PBEsol gives Mo$_6$IrPt in #200 a density of electronic states g(E) within roughly 0.4 eV on either side of the Fermi level of 1.057 states/eV per atom.

HSE06 predicts that the point defect $\mathrm{Pb_{In}}$ in indium monotelluride (InTe) in #194 (1 of 16 replaced) (remark: doubtful) has a total spin magnetic moment of the cell of 0.500 μ_B and a maximum spin magnetic moment on a single atom of 0.064 μ_B.

r2SCAN gives the neutral point defect $\mathrm{V_{O}}$ in a sheet of thallous oxide (Tl$_2$O) (supercell of 36 atoms) a total spin magnetic moment of the cell of 0.000 μ_B and a maximum spin magnetic moment on a single atom of 0.000 μ_B.

PBE predicts that VCrPt$_4$(100) in #12 (12.6 Å thick film) (remark: not the ground state) has a surface formation energy of 2.0 J/m^2.

r2SCAN+rVV10 predicts that B27 titanium monosilicide(001) (9.9 Å thick film) (remark: doubtful: it includes the strain energy of another functional's geometry) has a surface formation energy of 2.8 J/m^2.

rev-vdW-DF2 gives the neutral point defect $\mathrm{V_{Zn}}$ in InScZnO$_4$ in #160 (supercell size: 49 atoms, reference: pure elements) (remark: doubtful: it includes the strain energy of another functional's geometry) a formation energy of 6.0 eV.

PBEsol predicts that a neutral Mo vacancy (site 1 of 2) in Mo3CrN4 in P-3m1 (32-atom cell) (remark: doubtful) has a mean outward displacement of first-shell atoms from the defect site of 0.023 Å and a maximum host-atom displacement of 0.170 Å.

r2SCAN gives the point defect $\mathrm{Ni_{Li}}$ (site 2 of 3) in Li$_6$O$_2$ClBr in #123 (1 of 18 replaced) a total spin magnetic moment of the cell of 1 μ_B.

r2SCAN predicts that GaAlNAs(11$\bar{2}$0) in #156 (8.8 Å thick film) has a calculated lowest direct bandgap of 0.827 eV.

r2SCAN gives the point defect $\mathrm{Bi_{Sn}}$ in cubic antiperovskite Sr$_3$SnO (1 of 7 replaced) a substitution energy E$_{sub}$ of -0.1 eV.

PBE+D3(BJ) predicts that the point defect $\mathrm{Hg_{In}}$ (site 1 of 3) in In$_3$GaS$_4$ in #156 (1 of 12 replaced) has a lattice parameter along the a axis of 3.820 Å, a unit-cell parameter c of 15.79 Å, an average bond length at the dopant site (4 nearest neighbors) of 2.622 Å and a volume change per atom of -1.121 %.

PBE gives the point defect $\mathrm{Ga_{Si}}$ (site 3 of 4) in Ge$_2$Si in #156 (1 of 12 replaced) (remark: doubtful: it includes the strain energy of another functional's geometry) a substitution energy E$_{sub}$ of 0.0 eV.

r2SCAN+rVV10 gives ScInN$_2$(110) in #123 (4.5 Å thick film) an IP of 3.9 eV.

PBEsol predicts that Al$_2$In$_3$P$_3$Sb$_2$ in #8 (remark: doubtful) has a m$_h$* (harmonic average over directions) of 0.282 m0.

PET-OMat-S (machine-learned potential) predicts that rutile vanadium dioxide(100) in #136 (6.9 Å thick film) has a surface formation energy of 1.0 J/m^2.

r2SCAN predicts that a (110) film of NiAl (about 12 Å thick, with Sn for the outermost Al) has a density of electronic states g(E) within roughly 0.2 eV on either side of the Fermi level of 0.487 states/eV per atom.

HSE06@PBE gives a two-dimensional (2D) nanosheet of GeBiSbTe4 in P21/m (layer number N = 1) an IP of 5.2 eV.

PET-MAD-S 1.6 (machine-learned potential) predicts that ZrTiGe2Si2 in F222 (remark: without LO-TO splitting) has a maximum zone-center phonon frequency (no LO-TO splitting) of 372 cm^-1.

PBEsol gives a (010) film of PdNiGeSi (~12 Å thick, indexed on the ordered crystal's axes, outermost Ge replaced by Pt) a work function of 5.1 eV.

PBE gives the neutral point defect $\mathrm{V_{O}}$ (next to 2 Re) in ReTcO$_6$ in #123 (supercell size: 32 atoms, reference: pure elements) a formation energy of 3.3 eV.

PBE gives Nb substituting for W (site 2 of 3) in WMoSi4 in P2 (1 in 6) a substitution energy E$_{sub}$ of -0.9 eV.

HSEsol gives a sheet of In$_2$SeS in #164 (1-layer-thick film) (remark: doubtful) an IP of 6.9 eV.

LAK predicts that B20 cobalt monosilicide(001) (11.0 Å thick film) (remark: doubtful: it includes the strain energy of another functional's geometry) has a surface formation energy of 1.9 J/m^2.

PBEsol gives the neutral point defect $\mathrm{Se_{Nb}}$ in a sheet of NbSSe (supercell size: 36 atoms, reference: pure elements) a formation energy of 3.9 eV.